When tetragonal Y₄InN₅ (I4/mmm, no. 139) is calculated with DFT-r2SCAN, the volume per atom is 14.3 Å3/atom.

We ran DFT-r2SCAN on monoclinic ScTiPt₂ (Cm, no. 8) and found that its volume per atom is 17.2 Å3/atom.